First-principles data

[RPBE//rev-vdW-DF2] N2H4 adsorbate on Ru(10-15) precovered with ethylcyclopentadienyl at an areal density of 1.8 nm⁻², periodic surface cell of 1.69 square nanometres (remark: the same calculation in rev-vdW-DF2 missed its lab check on clean surfaces; the clean surface's cell may differ in width): coverage-induced change in adsorption energy from the clean surface (positive if weaker) = 0.71 eV